[HISS] Ta₃Co₄Ge₂Si₂ (Immm): theoretical band gap Eg = 0.00 eV
[rVV10] C₃H₄I₂O₂ (P2₁/c), at 1 gigapascals: theoretical band gap Eg = 2.34 eV
[HSE06+D3(BJ)] As₂PTe₃ (Cm): theoretical band gap Eg = 0.00 eV
[r²SCAN] Ba₂Cu₄Sn₃Bi (P4̄m2): theoretical band gap Eg = 0.00 eV
[r²SCAN] VW₅Sn₂ (P4̄m2): theoretical band gap Eg = 0.00 eV
[HSE06+D3] W₂MoSe₄Te₂ (P3m1), +0.75% biaxial strain parallel to (0001): theoretical band gap Eg = 1.17 eV
[HISS] Au2CuIn4 (R-3m): theoretical band gap Eg = 0.00 eV
[HSE06] HfTa₂VO₈ (C222), at 12 gigapascals: theoretical band gap Eg = 0.00 eV
[r2SCAN+rVV10] Al3GaBP5 (Cm): theoretical band gap Eg = 1.25 eV
[HSE06] CsHfI₃ (P6₃/mmc): theoretical band gap Eg = 0.00 eV
[PBEsol] Ge₃Sn₄C₃ (R3m), at 2.5 gigapascals: theoretical band gap Eg = 0.00 eV
[HSE06] K₂CdSiTe₄ (I4̄2m), +3% biaxial strain parallel to (110): theoretical band gap Eg = 1.93 eV
[HSE06] La6Bi3PS2 (C2/m): theoretical band gap Eg = 0.00 eV
[HSE06] GaAl₃P₂Sb₂ (Cm), +2% biaxial strain parallel to (001): theoretical band gap Eg = 0.82 eV
[LDA] Pd₇PbSb₂ (Fmmm): theoretical band gap Eg = 0.00 eV
[PBE0-1/3] CsAlS₂ (C2/c), uniaxially strained by -0.75% along [010]: theoretical band gap Eg = 5.82 eV